(100) HfSc₂P₂ surface [P4/mbm], film thickness 13.8 Å; optB88-vdW; calculated band gap: 0.0 eV
In3Cu2Co2Sb3 [P3m1], Ru substituting for Co (next to 1 Cu, 1 In and 6 Sb), 1 in 6; r2SCAN meta-GGA; density of states within about 0.4 eV of the Fermi level: 0.431 states/eV per atom
PdFeP [P4/nmm], arsenic replacing phosphorus, 1/8 substitution; HSE06 hybrid DFT (remark: doubtful: the cells may be in different spin or electronic states, so their differences needn't come from the stated change); density of states within about 0.4 eV of the Fermi level: 0.367 states/eV per atom
Au2Ni3Sn2 [R-3m], neutral Ni-on-Au antisite, 28-atom cell; r2SCAN meta-GGA; mean outward shift of the defect site's first shell of neighbours: -0.074 Å; largest shift of a host atom: 0.134 Å